CdO(0001) surface (space group P6_3/m), 5.6 Å slab / HSE06 / average nearest-neighbor distance ⟨dNN⟩: 2.086 angstrom / z_max − z_min of the slab's atomic positions: 3.705 angstrom / minimum atomic pair distance r_min: 2.072 angstrom
Zr2Ru3PdSi3 (space group Amm2), neutral Zr vacancy, 36-atom cell / HSE06 / density of states N(E) averaged over approximately EF ± 0.4 eV: 0.401 states/eV per atom
A15 Cr3Si, Sn_Cr defect, 1 in every 24 substituted / r2SCAN / density of states N(E) averaged over approximately EF ± 0.4 eV: 0.694 states/eV per atom
GeSn (space group P-4m2) / MS-PBEl / density of states N(E) averaged over approximately EF ± 0.4 eV: 0.117 states/eV per atom
1T-PtSe2 (space group P-3m1), neutral O interstitial, 27-atom cell, Se-rich / OFR2 (remark: doubtful: it includes the strain energy of another functional's geometry) / ΔEf: 0.0 eV
Cu3Ga3Se2Te4 (space group Cc), Sb substituting for Se (site 1 of 2), 1 in 4 / HSE06 (remark: doubtful: the k-mesh, or the interpolation on it, may be too coarse) / theoretical largest spacing between adjacent energy levels near the Fermi level: 0.807 eV
LuNaSe2(11-20) surface (space group R-3m), 4.0 Å slab / r2SCAN+SOC / CBM depth below vacuum: 2.8 eV
Ga5Ir6Ni (space group Immm) / PET-OMat-S (machine-learned potential) / wavenumber of the lowest-lying optical phonon at the Brillouin zone centre (negative if imaginary): 71.91 cm⁻¹
Co3Fe2Ge(10-10) surface (space group P-3m1), 13.8 Å slab / HISS / net magnetic moment μ: 1.9 Bohr magnetons per atom
CrCuAl2 (space group P4/mmm), neutral Cr vacancy, 32-atom cell, from the pure elements / optB88-vdW (remark: doubtful: it includes the strain energy of another functional's geometry) / ΔEf: -0.2 eV
SnTi2, (10-10) film, roughly 8 Å in thickness, outermost Sn sites occupied by Ga / PBEsol+SOC / net magnetic moment μ: 0.1 Bohr magnetons per atom
Ru3Rh4Co7 (space group P3m1), Cu substituting for Rh (site 4 of 4), 25% Cu / optB86b-vdW / density of states N(E) averaged over approximately EF ± 0.4 eV: 1.172 states/eV per atom / spin polarization ratio near the Fermi energy: -15.67 % / cell spin magnetic moment: 11.14 μB / maximum local spin moment: 1.698 μB
FeMnSi2 (space group P2_1) / HSE06 / theoretical E_gap: 0.0 eV
CaZn3Ga (space group I4mm) / r2SCAN+rVV10 / density of states N(E) averaged over approximately EF ± 0.2 eV: 0.386 states/eV per atom
Ag4Br4S3Sr4Te (space group I4mm) / PBEsol / average volume per atom: 25 Å³/atom
NiRuScZn(110) surface (space group F-43m), 8.6 Å slab / r2SCAN / γ_surf: 1.7 J/m²